Computed values

monoclinic HfO2 [P21/c], Sr on Hf's site next to a vacancy of O, charge -2, on the O site with 3 Hf at 2.04 to 2.14 Å by r2SCAN (remark: such values missed their lab check, which had only other elements; the frozen core may make Hf's shifts 10 to 20% too large) -> initial-state ΔBE(Hf 4f) vs. defect-free crystal (single atom at r = 2.6 Å from defect center) -0.90 eV, initial-state ΔBE(Hf 4f) vs. defect-free crystal (single atom at r = 2.8 Å from defect center) -0.62 eV, initial-state ΔBE(Hf 4f) vs. defect-free crystal (single atom at r = 3.8 Å from defect center) -0.42 eV
ordered Hf0.5Zr0.5O2 [Pc], nitrogen atom occupying an oxygen lattice site adjacent to a tantalum atom occupying a hafnium lattice site, polar orthorhombic phase, alternating Hf/Zr (001) layers, charge state -2, O site coordinated by 2 Hf (2.13–2.25 Å) and 2 Zr (2.13–2.26 Å) by r2SCAN (remark: such values missed their lab check, which had only other elements) -> initial-state ΔBE(Hf 4f) vs. defect-free crystal (single atom at r = 2.6 Å from defect center) -0.47 eV, initial-state ΔBE(Zr 3d) vs. defect-free crystal (single atom at r = 2.6 Å from defect center) -0.43 eV, initial-state ΔBE(Zr 3d) vs. defect-free crystal (single atom at r = 2.8 Å from defect center) -0.42 eV, initial-state ΔBE(Zr 3d) vs. defect-free crystal (single atom at r = 3.4 Å from defect center) -0.97 eV, initial-state ΔBE(Zr 3d) vs. defect-free crystal (single atom at r = 3.7 Å from defect center) -0.49 eV, initial-state ΔBE(Hf 4f) vs. defect-free crystal (single atom at r = 3.8 Å from defect center) -0.44 eV